Simulation summary

r2SCAN gives In2B (space group R-3m) a net magnetization of 0.00 μB/atom.

r2SCAN+rVV10 predicts that Mg₃N₅PSi (space group P2₁2₁2₁) has a computed direct gap E_g^dir of 4.54 eV.

r2SCAN predicts that MgO₁₅V₆ (space group Cm) has a computed energy gap of 0.00 eV.

r2SCAN gives Hf₂HgO₆Sr (space group Cmcm) a net magnetization of 0.00 μB/atom.

r2SCAN predicts that CaIrO₄ (space group P2/c) has a net magnetization of 0.00 μB/atom.

r2SCAN predicts that Cu₄MgY (space group P6₃mc) has a mass per unit volume of 6.63 g/cc, an energy relative to competing phases of -34 meV per atom, a cohesion energy of 3.79 eV/atom and an electronic DOS g(E_F) of 0.54 per eV per atom.

r2SCAN predicts that CuGa₂N₅Si₂ (space group P1) has a formation energy of -0.77 eV/atom.

PBEsol gives Ba₃Mo₂Nb₂O₁₂ (space group I4̄2d) a mass per unit volume of 6.39 g/cc, an energy relative to competing phases of 17 meV per atom and an electronic DOS g(E_F) of 0.24 per eV per atom.

r2SCAN gives As₈Ga₆GeMg (space group F4̄3m) a mass per unit volume of 4.95 g/cc, an energy relative to competing phases of 40 meV per atom, a cohesion energy of 3.24 eV/atom and an electronic DOS g(E_F) of 0.01 per eV per atom.

r2SCAN+U gives CuO₆SbSr₂ (space group Fm3̄m) a formation energy of -2.09 eV/atom.

r2SCAN+rVV10 predicts that Cr₂OSe₄Si (space group R3m) has a volume per atom of 21.1 Å^3/atom.

r2SCAN gives Cu₄O₈Ti₂Zr (1 2 1̄) (space group P2/m) an E_surf of 0.67 J m-2.

r2SCAN gives Mn₄TaTi (space group F4̄3m) a volume per atom of 13.6 Å^3/atom.

r2SCAN+U+rVV10 gives trivanadium heptoxide (space group P2₁/m) a formation energy of -2.28 eV/atom. Measurements on V3O7 (C2/c) find a formation enthalpy of -2327.9 kJ/mol (298 K).

r2SCAN+rVV10 predicts that CaHg₂O₃ (space group C2/c) has a formation energy of -1.44 eV/atom.

r2SCAN+rVV10 predicts that ZrV2S5 (space group C2/m) has a formation energy of -1.37 eV/atom.

r2SCANh predicts that Li₁₇Mg₅Mn₄N₁₆ (space group P1) has a volume per atom of 10.0 Å^3/atom.

r2SCAN+rVV10 predicts that Ag₂MnSSe₃ (space group P6₃/mmc) has a net magnetization of 0.00 μB/atom.

r2SCAN+rVV10 predicts that chalcopyrite BeN₂Sn has a net magnetization of 0.00 μB/atom.

r2SCAN+rVV10 predicts that Co₂Ge₂MoTi (space group P4̄2c) has a formation energy of -0.44 eV/atom.

r2SCAN+rVV10 predicts that AuPTi (space group I4/mmm) has a mass per unit volume of 8.86 g/cc, an energy relative to competing phases of 364 meV per atom, a cohesion energy of 4.62 eV/atom and an electronic DOS g(E_F) of 0.66 per eV per atom.

r2SCAN gives In₃Na (0 0 1) (space group C2/m) a work function φ of 4.08 eV.

r2SCAN+rVV10 predicts that As₂AuPaTh₂ (space group P3̄m1) has a volume per atom of 26.4 Å^3/atom.

r2SCAN gives LaZr2TiN5 (space group P21) a mass per unit volume of 6.12 g/cc and a cohesion energy of 6.60 eV/atom.

r2SCAN+U predicts that CoCu₅O₁₃Sc₆ (space group Amm2) has a mass per unit volume of 4.56 g/cc and an energy relative to competing phases of 39 meV per atom.

r2SCAN gives CoNi₃Si₈ (space group Pm3̄m) a net magnetization of 0.00 μB/atom.

r2SCAN+rVV10 gives O₇Ru₂V (space group Pnma) a mass per unit volume of 5.37 g/cc, an energy relative to competing phases of 46 meV per atom, a cohesion energy of 5.40 eV/atom and an electronic DOS g(E_F) of 0.15 per eV per atom.

r2SCAN predicts that AlH₄Y₃ (space group P4/mmm) has an incompressibility of 77 GPa.

r2SCAN predicts that CrGeTm (space group Imma) has a mass per unit volume of 8.54 g/cc, an energy relative to competing phases of 54 meV per atom and an electronic DOS g(E_F) of 0.39 per eV per atom.

r2SCAN+rVV10 gives InMoO4(O2) (space group P21/c) a volume per atom of 12.8 Å^3/atom.

r2SCAN gives Gd₂MgO₄ (space group P3̄m1) a computed energy gap of 3.70 eV.

r2SCAN+rVV10 predicts that Bi₄Sb₂Se₉ (space group P3̄m1) (NM calculation) has a formation energy of -0.38 eV/atom.